Calculated properties

According to rVV10, HfRePtSe$_6$ [P3m1] has a density of states within about 0.2 eV of the Fermi level of 0.399 states/eV per atom, a spin polarisation near the Fermi level of 56.37 % and a largest spin moment on one atom of 0.799 μB. At the WC level, ZnLa$_2$N$_2$ [I4/mmm] shows a density of states within about 0.2 eV of the Fermi level of 0.374 states/eV per atom. At the DFT (r2SCAN) level, orthorhombic NiGe [Pnma] (-2% biaxial strain in the (001) plane) shows a density of states within about 0.2 eV of the Fermi level of 0.334 states/eV per atom and a mean in-plane stress, positive in tension of -4.861 GPa. At the DFT (r2SCAN) level, Sc3AlO [P63/mmc] shows a density of states within about 0.2 eV of the Fermi level of 0.982 states/eV per atom.